Calculations on a neutral phosphorus antisite on the arsenic site (site 3 of 3) in Al6P2As3Sb (P3m1, #156) (48-atom cell, from the pure elements) with PBEsol yield a ΔE_f of -0.2 eV.
Calculations on a neutral O vacancy (site 1 of 4) in V2TaNbO8 (Cmm2) (24-atom cell, from the pure elements) with PBEsol yield a ΔE_f of 5.8 eV.
Calculations on a neutral Pt-on-Se antisite (site 2 of 3) in Pt5S5Se3Te2 (P3m1) (45-atom cell, from the pure elements) with HSE06+D3(BJ) (remark: doubtful: it includes the strain energy of another functional's geometry) yield a ΔE_f of 1.4 eV.
Calculations on a neutral Y vacancy (site 2 of 2) in Y2Sc5InN8 (P4/mmm) (32-atom cell, from the pure elements) with PBEsol yield a ΔE_f of 9.1 eV.
With r2SCAN, we obtain for a neutral Ta-on-Ti antisite in Ta3Ti2C5 (R-3m) (40-atom cell, from the pure elements) a ΔE_f of 0.4 eV.
With PBEsol, we obtain for a neutral manganese monovacancy (site 1 of 2) in Mn3Pd12Sb (P4/mmm, #123) (32-atom cell, from the pure elements) a ΔE_f of 2.3 eV.
Calculations on a neutral aluminum antisite on the boron site in GaAlBP3 (P3m1, #156) (54-atom cell, from the pure elements) with HSE06 yield a ΔE_f of -2.1 eV.
With vdW-DF, we obtain for a neutral platinum monovacancy (next to 6 Al, 2 Pt, 2 Ta and 2 Ti) in TiTaPt2Al4 (Pmm2, #25) (32-atom cell, from the pure elements) (remark: doubtful: it includes the strain energy of another functional's geometry) a ΔE_f of 2.4 eV.
With r2SCAN, we obtain for a neutral selenium monovacancy (next to 2 Mo and 1 Pt) in a sheet of PtVMoSe6 (27-atom cell, from the pure elements) a ΔE_f of 1.2 eV.
Calculations on a neutral arsenic antisite on the phosphorus site in Sc4PAsSb2 (P2/m, #10) (32-atom cell, from the pure elements) with BEEF-vdW (remark: doubtful: it includes the strain energy of another functional's geometry) yield a ΔE_f of 0.3 eV.
Calculations on a neutral Si vacancy (site 1 of 2) in BaSr2Mn2Si4O14 (C2) (46-atom cell, from the pure elements) with PBEsol yield a ΔE_f of 7.7 eV.
Calculations on a neutral N vacancy (site 1 of 2) in Hf8Al4CN3 (P-3m1) (48-atom cell, from the pure elements) with PBEsol yield a ΔE_f of 4.8 eV.